DFT results

Crystal, Symmetry, System, expt., Functional, Remark, Result
delafossite copper scandium oxide, "R-3m, No. 166", -, -, r²SCAN+U, -, density 4.57 g/cm^3; energy above the lowest-energy combination of other phases 3 meV atom⁻¹
Fe8Ir, I4/mmm, -, -, "r²SCAN, with independent particles", -, imaginary part of the film's refractive index at 248 nm 2.56; optical constant n of the film at a wavelength of 248 nm 1.32
monoclinic Ho3GaTe2, "C2/m, No. 12", -, -, HSE06 hybrid DFT, 4f levels left out, calculated energy gap 0.00 eV
monoclinic Mn2Ge3O8, "C2/m, No. 12", temperature: 300, -, HSE06 hybrid DFT, without scattering by spins, "largest principal value of the lattice thermal conductivity tensor at 300 K (HSE06, phonon BTE) 13.55 W m⁻¹ K⁻¹; direction-averaged LTC in the isotopically pure limit at 300 K (phonon BTE at the HSE06 level) 10.84 W m⁻¹ K⁻¹; lattice contribution to the a-axis thermal conductivity at 300 K (HSE06 + BTE) 9.15 W m⁻¹ K⁻¹; κ_lat along the b axis at 300 K from the phonon Boltzmann equation in HSE06 10.67 W m⁻¹ K⁻¹; BTE-predicted c-direction phonon thermal conductivity κph at 300 K in HSE06 13.44 W m⁻¹ K⁻¹"
zinc-blende gallium monoarsenide, "F-43m, No. 216", -, "thermal conductivity = 0.45 W/(cm K) (n-type), thermal conductivity = 0.46 W/(cm K) (high resistivity)", r2SCAN meta-GGA, -, "a-axis lattice thermal conductivity at 300 K (r2SCAN, phonon BTE) 44.27 W m⁻¹ K⁻¹; b-axis κl at T = 300 K obtained by solving the BTE with the r²SCAN functional 44.27 W m⁻¹ K⁻¹; c-axis lattice thermal conductivity at 300 K from the Boltzmann transport equation with r2SCAN 44.27 W m⁻¹ K⁻¹; phonon mean free path at which the normalized cumulative κL reaches 0.5 (BTE with r2SCAN, T = 300 K) 179.7 nm; lattice contribution to the thermal conductivity at 300 K (directional average, single isotope per element, r2SCAN + BTE) 45.31 W m⁻¹ K⁻¹; four-phonon scattering rate of heat-carrying phonons normalized to their total rate at 300 K (Boltzmann equation, r2SCAN functional) 10.0 %"
tetragonal Y5Hg4Tl, "P4/mmm, No. 123", -, -, r2SCAN meta-GGA, -, ΔHf -0.57 eV/atom
orthorhombic K5ThF9, "Cmc21, No. 36", (010) face, -, r²SCAN+rVV10, -, surface energy γ 0.47 J m⁻²
orthorhombic Mg2HgZnS4, "Pmn21, No. 31", -, -, G0W0 with the Wannier-Mott model (from r²SCAN), with the binding by the Wannier-Mott model, calculated optical gap E_opt from G_0W_0 plus the Bethe-Salpeter equation 3.26 eV; lowest direct exciton energy (G0W0+BSE) 3.26 eV